[r2SCAN] Au solute occupying a host-atom site in the Σ5 (210)/[001] symmetric tilt GB of fcc Cu, 1 Au atom per 0.14 nm² of GB, loaded normal to the GB at 0 K, lateral dimensions fixed, 30-site bicrystal, minimum width 3.6 Å, GB spacing 12 Å, strain relative to the clean bicrystal length, tension positive (remark: not fully relaxed): tensile stress at 21.75% strain = 12.7 GPa, tensile stress at 22.5% strain = 13.1 GPa, tensile stress at 24% strain = 13.5 GPa, tensile stress at 27% strain = 13.5 GPa